DFT results

1. amorphous mixed oxide of indium, gallium and zinc in the atomic proportions 2:1:3, O atom (bonded to 2 Ga and 2 Zn; to 1 Ga and 2 Zn without the defect; 3.84 Å from the defect) at interstitial H (charge +1; as a hydroxyl; nearest metals Zn at 2.3 Å, Zn at 2.4 Å, Ga at 2.5 Å, In at 2.9 Å and In at 2.9 Å): r2SCAN (remark: such values missed their lab check; a learned potential made the glass) ¹⁷O NMR quadrupolar coupling parameter C_Q 3.38 MHz, η (EFG) 0.30
2. amorphous In-Ga mixed oxide with a molar In-to-Ga ratio of 3:1, O atom (bonded to 3 In; 3.06 Å from the defect) at interstitial H (charge -1; as H on metal; nearest metals In at 1.8 Å, In at 1.9 Å, Ga at 2.8 Å, Ga at 3.0 Å and Ga at 3.7 Å): HSE06 on r2SCAN geometries (remark: such values missed their lab check; a learned potential made the glass; usually not the lowest form at this charge) ¹⁷O NMR quadrupolar coupling parameter C_Q 5.50 MHz
3. amorphous Ga-Zn mixed oxide with a molar Ga-to-Zn ratio of 1:1, O atom (bonded to 1 Ga and 3 Zn; 3.03 Å from the defect) at an O vacancy holding two H (charge 0; as two H on metals; the missing O was bonded to 2 Ga and 2 Zn; nearest metals Ga at 1.9 Å, Zn at 2.3 Å, Zn at 2.7 Å, Zn at 3.0 Å and Ga at 3.0 Å): r2SCAN (remark: such values missed their lab check; a learned potential made the glass) ¹⁷O NMR quadrupolar coupling parameter C_Q 1.95 MHz, η (EFG) 0.68
4. InGaZnO₄ with an amorphous structure, O atom (bonded to 1 Ga and 3 Zn at 1.81 to 2.19 Å), defect-free, quenched sample 1: r2SCAN (remark: such values missed their lab check; a learned potential made the glass) ¹⁷O NMR quadrupolar coupling parameter C_Q -3.39 MHz, η (EFG) 0.84
5. amorphous mixed oxide of indium, gallium and zinc in the atomic proportions 4:2:3, O atom (bonded to 3 In and 1 Zn; 3.11 Å from the defect) at an O vacancy holding one H (charge -1; as H on metal; the missing O was bonded to 3 In and 1 Zn; nearest metals In at 1.9 Å, In at 2.2 Å, In at 2.2 Å, In at 2.4 Å and Zn at 2.9 Å): HSE06 on r2SCAN geometries (remark: such values missed their lab check; a learned potential made the glass; it may ionize in a larger cell; metals trap two of the electrons, and in HSE06 such forms are almost never as stable as charge +1) ¹⁷O NMR quadrupolar coupling parameter C_Q 2.34 MHz
6. amorphous In-Ga-Zn oxide (In:Ga:Zn = 1:1:4), O atom (of a hydroxyl; neighbours Zn at 2.02 Å (which has 4 O), Zn at 2.14 Å (3 O), In at 2.16 Å (5 O); H at 0.984 Å; 0.98 Å from the defect) at interstitial H (charge -1; as a hydroxyl; nearest metals Ga at 2.5 Å, Zn at 2.6 Å, Zn at 2.6 Å, In at 2.6 Å and Zn at 2.7 Å): HSE06 on r2SCAN geometries (remark: such values missed their lab check; a learned potential made the glass; it may ionize in a larger cell; metals trap two of the electrons, and in HSE06 such forms are almost never as stable as charge +1) ¹⁷O NMR quadrupolar coupling parameter C_Q -5.58 MHz, η (EFG) 0.62
7. amorphous In-Ga-Zn oxide (In:Ga:Zn = 2:2:1), O atom (bonded to 1 In, 1 Ga and 1 Zn at 1.88 to 2.08 Å), defect-free, quenched sample 1: r2SCAN with semicore states (remark: such values missed their lab check; a learned potential made the glass) ¹⁷O NMR quadrupolar coupling parameter C_Q 3.49 MHz
8. amorphous mixed oxide of indium, gallium and zinc in the atomic proportions 3:1:1, O atom (bonded to 1 In, 2 Ga and 1 Zn at 1.87 to 2.32 Å), defect-free, quenched sample 4: LAK on r2SCAN geometries (remark: such values missed their lab check; a learned potential made the glass) ¹⁷O NMR quadrupolar coupling parameter C_Q -1.96 MHz
9. amorphous In-Zn mixed oxide with a molar In-to-Zn ratio of 5:1, O atom (bonded to 3 In and 1 Zn; 3.17 Å from the defect) at an O vacancy holding one H (charge +1; as H on metal; the missing O was bonded to 3 In; nearest metals In at 2.1 Å, In at 2.3 Å, In at 2.5 Å, In at 3.1 Å and In at 3.2 Å): LAK on r2SCAN geometries (remark: such values missed their lab check; a learned potential made the glass) ¹⁷O NMR quadrupolar coupling parameter C_Q 1.33 MHz
10. amorphous mixed oxide of indium, gallium and zinc in the atomic proportions 2:1:2, O atom (bonded to 2 In and 2 Zn at 1.97 to 2.15 Å), defect-free, quenched sample 3: LAK on r2SCAN geometries (remark: such values missed their lab check; a learned potential made the glass) ¹⁷O NMR quadrupolar coupling parameter C_Q -1.54 MHz
11. amorphous In-Zn mixed oxide with a molar In-to-Zn ratio of 1:3, O atom (bonded to 1 In and 3 Zn; to 1 In and 4 Zn without the defect; 3.79 Å from the defect) at interstitial H (charge -1; as a hydroxyl; nearest metals In at 2.4 Å, Zn at 2.5 Å, Zn at 2.6 Å, Zn at 2.8 Å and Zn at 2.9 Å): LAK on r2SCAN geometries (remark: such values missed their lab check; a learned potential made the glass; it may ionize in a larger cell; metals trap two of the electrons, and in HSE06 such forms are almost never as stable as charge +1; includes a lasting rearrangement of the glass) ¹⁷O NMR quadrupolar coupling parameter C_Q 1.98 MHz
12. amorphous mixed oxide of indium, gallium and zinc in the atomic proportions 3:1:2, O atom (bonded to 1 In, 1 Ga and 2 Zn; 2.99 Å from the defect) at an O vacancy (charge 0; the missing O was bonded to 2 In and 2 Zn; nearest metals Zn at 1.7 Å, In at 2.0 Å, Zn at 2.3 Å, In at 2.5 Å and In at 3.2 Å): LAK on r2SCAN geometries (remark: such values missed their lab check; a learned potential made the glass; it may ionize in a larger cell) ¹⁷O NMR quadrupolar coupling parameter C_Q -2.92 MHz
13. In₂O₃ with an amorphous structure, O atom (bonded to 3 In at 2.05 to 2.19 Å), defect-free, quenched sample 3: LAK on r2SCAN geometries (remark: such values missed their lab check; a learned potential made the glass) ¹⁷O NMR quadrupolar coupling parameter C_Q 4.47 MHz
14. amorphous mixed oxide of indium, gallium and zinc in the atomic proportions 5:1:3, O atom (bonded to 4 In; 3.14 Å from the defect) at an O vacancy (charge 0; the missing O was bonded to 3 In and 1 Zn; nearest metals In at 1.7 Å, In at 1.9 Å, Zn at 2.2 Å, In at 2.7 Å and In at 3.5 Å): HSE06 on r2SCAN geometries (remark: such values missed their lab check; a learned potential made the glass) ¹⁷O NMR quadrupolar coupling parameter C_Q 1.22 MHz
15. amorphous Ga-Zn mixed oxide with a molar Ga-to-Zn ratio of 5:1, O atom (bonded to 2 Ga and 1 Zn; 2.48 Å from the defect) at interstitial H (charge -1; as a hydroxyl; nearest metals Ga at 2.3 Å, Ga at 2.4 Å, Ga at 2.4 Å, Ga at 2.9 Å and Ga at 3.0 Å): r2SCAN (remark: such values missed their lab check; a learned potential made the glass; metals trap two of the electrons, and in HSE06 such forms are almost never as stable as charge +1) ¹⁷O NMR quadrupolar coupling parameter C_Q 5.10 MHz, η (EFG) 0.54
16. amorphous In-Zn mixed oxide with a molar In-to-Zn ratio of 1:1, O atom (bonded to 3 In and 1 Zn; 3.43 Å from the defect) at interstitial H (charge +1; as a hydroxyl; nearest metals Zn at 2.5 Å, Zn at 2.6 Å, Zn at 2.6 Å, Zn at 2.7 Å and Zn at 2.7 Å): r2SCAN (remark: such values missed their lab check; a learned potential made the glass; the structure isn't a minimum in HSE06; includes a lasting rearrangement of the glass) ¹⁷O NMR quadrupolar coupling parameter C_Q -1.89 MHz, η (EFG) 0.81
17. amorphous In-Zn mixed oxide with a molar In-to-Zn ratio of 1:2, O atom (bonded to 2 In and 3 Zn at 2.11 to 2.25 Å), defect-free, quenched sample 1: r2SCAN (remark: such values missed their lab check; a learned potential made the glass) ¹⁷O NMR quadrupolar coupling parameter C_Q 2.46 MHz, η (EFG) 0.51
18. amorphous In-Ga mixed oxide with a molar In-to-Ga ratio of 1:2, O atom (bonded to 2 In and 1 Ga at 1.84 to 2.21 Å) (the lower in coupling of 2 such), defect-free, quenched sample 2: r2SCAN (remark: such values missed their lab check; a learned potential made the glass) ¹⁷O NMR quadrupolar coupling parameter C_Q 4.67 MHz, η (EFG) 0.48
19. amorphous In-Ga mixed oxide with a molar In-to-Ga ratio of 1:1, O atom (bonded to 1 In and 2 Ga; to 2 In and 2 Ga without the defect; 3.22 Å from the defect) at an O vacancy (charge 0; the missing O was bonded to 1 In and 2 Ga; nearest metals Ga at 1.6 Å, In at 2.2 Å, Ga at 3.1 Å, Ga at 3.7 Å and In at 3.8 Å): LAK on r2SCAN geometries (remark: such values missed their lab check; a learned potential made the glass) ¹⁷O NMR quadrupolar coupling parameter C_Q 4.09 MHz
20. Ga₂O₃ with an amorphous structure, O atom (bonded to 3 Ga at 1.86 to 2.05 Å), defect-free, quenched sample 3: HSE06 on r2SCAN geometries (remark: such values missed their lab check; a learned potential made the glass) ¹⁷O NMR quadrupolar coupling parameter C_Q 6.62 MHz
21. amorphous In-Ga-Zn oxide (In:Ga:Zn = 1:3:2), O atom (bonded to 1 In and 3 Zn; 3.33 Å from the defect) at an O vacancy (charge +2; the missing O was bonded to 2 In, 1 Ga and 1 Zn; nearest metals Ga at 2.1 Å, In at 2.3 Å, Zn at 2.5 Å, In at 2.7 Å and Ga at 3.6 Å): r2SCAN (remark: such values missed their lab check; a learned potential made the glass; includes a lasting rearrangement of the glass; the sign means little, as η is near 1) ¹⁷O NMR quadrupolar coupling parameter C_Q -1.82 MHz, η (EFG) 0.94
22. amorphous Ga-Zn mixed oxide with a molar Ga-to-Zn ratio of 1:5, O atom (bonded to 4 Zn; 3.23 Å from the defect) at an O vacancy (charge +2; the missing O was bonded to 1 Ga and 3 Zn; nearest metals Zn at 2.3 Å, Zn at 2.4 Å, Ga at 2.7 Å, Zn at 2.7 Å and Zn at 3.2 Å): HSE06 on r2SCAN geometries (remark: such values missed their lab check; a learned potential made the glass) ¹⁷O NMR quadrupolar coupling parameter C_Q 2.35 MHz
23. amorphous Ga-Zn mixed oxide with a molar Ga-to-Zn ratio of 1:2, O atom (bonded to 1 Ga and 2 Zn; 3.21 Å from the defect) at an O vacancy (charge +2; the missing O was bonded to 1 Ga and 2 Zn; nearest metals Zn at 2.5 Å, Zn at 2.5 Å, Ga at 2.9 Å, Ga at 3.1 Å and Ga at 3.4 Å): HSE06 on r2SCAN geometries (remark: such values missed their lab check; a learned potential made the glass; includes a lasting rearrangement of the glass) ¹⁷O NMR quadrupolar coupling parameter C_Q -4.92 MHz
24. amorphous mixed oxide of indium, gallium and zinc in the atomic proportions 1:2:1, O atom (bonded to 2 In and 2 Ga at 2.04 to 2.19 Å), defect-free, quenched sample 2: r2SCAN (remark: such values missed their lab check; a learned potential made the glass) ¹⁷O NMR quadrupolar coupling parameter C_Q -2.30 MHz, η (EFG) 0.54
25. amorphous In-Zn mixed oxide with a molar In-to-Zn ratio of 2:1, O atom (bonded to 2 In and 2 Zn; 3.87 Å from the defect) at an O vacancy holding one H (charge +1; as H on metal; the missing O was bonded to 3 In and 1 Zn; nearest metals Zn at 2.2 Å, In at 2.2 Å, In at 2.3 Å, In at 2.3 Å and Zn at 3.4 Å): HSE06 on r2SCAN geometries (remark: such values missed their lab check; a learned potential made the glass) ¹⁷O NMR quadrupolar coupling parameter C_Q 2.02 MHz
26. amorphous mixed oxide of indium, gallium and zinc in the atomic proportions 5:1:6, O atom (bonded to 2 In, 1 Ga and 1 Zn at 1.88 to 2.33 Å), defect-free, quenched sample 3: r2SCAN (remark: such values missed their lab check; a learned potential made the glass) ¹⁷O NMR quadrupolar coupling parameter C_Q -3.10 MHz, η (EFG) 0.56